| Formula | Space group | System | Theory | Remark | Result |
|---|---|---|---|---|---|
| NbC | Fm-3m | dissolved Na, rich limits set by the pure elements or spontaneous vacancies, ignoring other compounds | optB86b-vdW on r2SCAN geometries | not checked against measurements; this route is in doubt | Q_int (equilibrium, Nb-rich, from the most stable site) 8.14 eV; Q_int (equilibrium, C-rich, from the most stable site) 8.27 eV |
| tungsten hemicarbide | #162 | Pt solute, Δμi ≤ 0 and vacancy E_f ≥ 0 as the only bounds on the rich limits, no limits from other compounds | RPBE on r2SCAN geometries | not checked against measurements | Q_int (equilibrium, W-rich, from the most stable site) 4.77 eV; Q_int (equilibrium, C-rich, from the most stable site) 4.83 eV |
| iridium monosilicide | #62 | Li solute, Δμi ≤ 0 and vacancy E_f ≥ 0 as the only bounds on the rich limits, no limits from other compounds | r²SCAN | not checked against measurements | Q_int (equilibrium, Ir-rich, from the most stable site) 1.50 eV; Q_int (equilibrium, Si-rich, from the most stable site) 2.92 eV |
| V2N | P-31m | dissolved Pd, rich limits set by the pure elements or spontaneous vacancies, ignoring other compounds | RPBE on r2SCAN geometries | not checked against measurements | Q_int (equilibrium, V-rich, from the most stable site) 3.96 eV; Q_int (equilibrium, N-rich, from the most stable site) 5.23 eV |
| molybdenum mononitride | #62 | Li solute, Δμi ≤ 0 and vacancy E_f ≥ 0 as the only bounds on the rich limits, no limits from other compounds | RPBE on r2SCAN geometries | not checked against measurements; the perfect host can distort, which makes this less sure; this route is in doubt | Q_int (equilibrium, Mo-rich, from the most stable site) 6.19 eV; Q_int (equilibrium, N-rich, from the most stable site) 6.63 eV |
| TaC | Fm-3m | dissolved Ir, rich limits set by the pure elements or spontaneous vacancies, ignoring other compounds | optB86b-vdW on r2SCAN geometries | not checked against measurements | Q_int (equilibrium, Ta-rich, from the most stable site) 7.47 eV; Q_int (equilibrium, C-rich, from the most stable site) 8.07 eV |
| nickel disilicide | #225 | Au solute, Δμi ≤ 0 and vacancy E_f ≥ 0 as the only bounds on the rich limits, no limits from other compounds | optB86b-vdW on r2SCAN geometries | not checked against measurements | Q_int (equilibrium, Ni-rich, from the most stable site) 5.30 eV; Q_int (equilibrium, Si-rich, from the most stable site) 4.81 eV |
| zirconium disilicide | #63 | Cr solute, Δμi ≤ 0 and vacancy E_f ≥ 0 as the only bounds on the rich limits, no limits from other compounds | optB86b-vdW on r2SCAN geometries | not checked against measurements | Q_int (equilibrium, Zr-rich, from the most stable site) 3.65 eV; Q_int (equilibrium, Si-rich, from the most stable site) 3.65 eV |